Task: estimate the PW91 result for Y<sub>2</sub>TaSbO<sub>8</sub> in P2, monoclinic.
Answer: energy relative to the composition-weighted average of YTaO<sub>4</sub> and YSbO<sub>4</sub> in their P2/c forms -1.542 meV/atom